* cubic SnCuPtNi [F-43m, no. 216]: r²SCAN NN Ni–Cu separation 2.66 angstrom, NN Ni–Sn separation 2.66 angstrom, NN Pt–Cu separation 2.66 angstrom
* monoclinic Ag2Sr6O [P21/c, no. 14]: r²SCAN NN Sr–O separation 2.58 angstrom, NN Sr–Ag separation 3.22 angstrom